DFT results

crystal & space group & functional & result \\
\hline
Ca2Fe5B4 & Fmmm & r²SCAN & electric field gradient V$_{zz}$ at Ca -3.43 ×10²¹ V/m²; Ca quadrupolar asymmetry parameter η$_{Q}$ 0.49; magnitude of the Ca quadrupole coupling constant 3.39 MHz; max. NQR freq. (Ca) 0.708 MHz; electric field gradient V$_{zz}$ at B 0.74 ×10²¹ V/m²; B quadrupolar asymmetry parameter η$_{Q}$ 0.04 \\
cubic RuAgCs$_{2}$Cl$_{6}$ & Fm-3m, #225 & r2SCAN+rVV10 & n(Cl 3p) per atom summed over filled states 5.5; DOS-weighted average of E − E$_{VBM}$ over occupied Cl 3p states -3.20 eV \\